{"formula": "C2H8Cl2CuN4 (001) surface", "sg": "#15", "case": "outermost layer NCl, subsurface Cu, from the bulk band edges", "xc": "r2SCAN+rVV10", "electron affinity χ [eV]": 5.05}
{"formula": "alpha-rhombohedral elemental boron", "case": "Si substitutional, 18h site at (0.14, 0.86, 0.14)", "xc": "r2SCAN with HSE06 band edges", "(0/1+) CTL above the VBM [eV]": 1.11, "(0/1+) CTL below the CBM [eV]": 0.99, "(1-/0) CTL above the VBM [eV]": 1.69, "(1-/0) CTL below the CBM [eV]": 0.42}